At the r²SCAN+rVV10 level, SiMe4 adsorbed on bare bixbyite In2O3(111) (coverage 0.56 per nm², reacted: split into SiC3H9 (on O) and CH3 (on O), 1 Si-C bond opened) (remark: not checked against measurements; electrons probably enter the slab's conduction band, so it's sensitive to the cell and method; other products may be lower) shows a reactive chemisorption energy, gas-phase reference (negative = exothermic) of -0.47 eV.
At the HSE06-D3//r²SCAN+rVV10 level, O3 adsorbed on GaAs(110), with one OH on each top Ga and one H on each top As (coverage 0.74 per nm², reacted: O3H (with H from the surface, on As)) (remark: not checked against measurements; the surface is metastable, as it has a lower form; other products may be lower) shows a reactive chemisorption energy, gas-phase reference (negative = exothermic) of -2.22 eV.
According to HSE06-D3//r²SCAN+rVV10, GaN(0001) with NH$_2$ on three of every four top Ga atoms and NH$_3$ on the fourth, with adsorbed XeF$_2$ (coverage 0.95 per nm², reacted: split into Xe (unbound) and 2 × F (unbound), 2 Xe-F bonds opened) (remark: not checked against measurements; the slab has an unscreened polarization field; other products may be lower) has a reactive chemisorption energy, gas-phase reference (negative = exothermic) of -3.49 eV.
At the RPBE-D3//r²SCAN+rVV10 level, SiH$_3$/Si(111):H, with each top-layer Si bonded to a single H (coverage 0.87 per nm², reacted: SiH4 (with H from the surface, unbound)) (remark: not checked against measurements; other products may be lower) shows a reactive chemisorption energy, gas-phase reference (negative = exothermic) of -0.74 eV.